DFT results

Formula; Symmetry; System; Theory; Density of states within about 0.2 eV of the Fermi level [states/eV per atom]
CuZnAl4; I422, tetragonal; (100) surface, 12.2 Å thick layer; PBE+D3(BJ); 0.393